DFT results

crystal & symmetry & case & method & result \\
\hline
LaPdMnGe2 & I-4m2 & at 10 GPa & r2SCAN & electronic density of states near the Fermi level (within about 0.2 eV) 0.307 states/eV per atom; spin polarisation of the electronic states near the Fermi level 12.85 %; largest local magnetic moment (spin contribution) 3.828 μB \\
TaNi2 & I4/mmm & - & r2SCAN & formation enthalpy -0.32 eV atom⁻¹ \\
monoclinic Ge$_{2}$STe & Cm & (001) in-plane biaxial strain of +0.5% & LDA & average volume per atom 22.6 Å³ per atom \\
trigonal InSc$_{4}$YN$_{6}$ & P$\bar{3}$m1 & - & LDA & average volume per atom 11.5 Å³ per atom \\